[PBEsol] ZrPd2Cu, thin film exposing the (100) face, t_film ≈ 8 Å, surface ∥ parent {110}_tet, Au replacing the outermost Cu: DOS near E_F (about ±0.2 eV) = 0.827 states/eV per atom